[PBEsol] Ba3O9TaZr2 (P-3m1), Y_Zr center, substituted fraction x = 1/4: ΔE_sub = -0.48 eV
[HSE06] Ag5Pd6Sn (P2/m), Sn_Ag^{0} center (next to 2 Ag, 8 Pd and 2 Sn), supercell size: 24 atoms, reference: pure elements (remark: doubtful: it includes the strain energy of another functional's geometry): formation enthalpy = -1.35 eV
[HISS] Br5Fr4Rb (0 0 1) (Immm), 12.8 Å slab: calculated minimum direct band gap = 4.919 eV
[PBEsol] AuAg4, (110) film, about 9 Å thick ({210} on the underlying cubic axes), with In for the outermost Ag (remark: doubtful): density of electronic states g(E) within roughly 0.2 eV on either side of the Fermi level = 0.373 states/eV per atom
[r2SCAN] BaHfN2 (P4/nmm), Si_N center (6-fold site), substituted fraction x = 1/16: length of lattice vector a = 4.146 Å, length of lattice vector c = 8.696 Å, mean dopant–nearest-neighbour distance = 2.539 Å, change in average atomic volume = 4.306 %
[WC] AuBa2Sr6 (1 1 1) (Fm-3m), 21.1 Å slab (remark: doubtful): density of electronic states g(E) within roughly 0.2 eV on either side of the Fermi level = 1.319 states/eV per atom
[LDA] AgCr3O8 (P-1): maximum site-projected spin moment = 2.730 Bohr magnetons
[HSE12s] PPdTi (0 0 1) (Pnma), 10.9 Å slab (remark: doubtful: it includes the strain energy of another functional's geometry): surface energy per unit area = 1.78 J/m²
[HSE06] Cd4Hg2Se3Te3 (P3m1), Au_Hg center (next to 1 Se and 3 Te), substituted fraction x = 1/6: calculated widest DOS gap near the Fermi level E_F = 0.203 eV, calculated occupied-unoccupied gap = 0.000 eV
[PET-OMat-S (machine-learned potential)] SrCaAg4Ge2S8 (P222): volume per atom = 22.8 Å³/atom
[PBEsol] Mg3SnZn2 (P4/mmm), Zn_Sn^{0} center, 54-atom supercell: density of electronic states g(E) within roughly 0.4 eV on either side of the Fermi level = 0.356 states/eV per atom
[TASK] palmierite-type Ba3Nb2O8 (R-3m), Br substituting for O (2-fold site), 1 in 16: total spin magnetic moment of the cell = 1.017 Bohr magnetons, maximum site-projected spin moment = 0.747 Bohr magnetons